Calculated properties

crystal	symmetry	system	method	result	experimental value
magnesium phosphide (Mg3P2)	Pn-3m	(111) surface plane, 3.5 Å thick	PET-MAD-S 1.6 (machine-learned potential)	γ_surf 0.5 J/m^2	-
B31 nickel monosilicide (001) surface	-	5.5 Å thick	GGA-PBEsol	vacuum work function 4.4 eV	NiSi (Pnma): work function 4.84 eV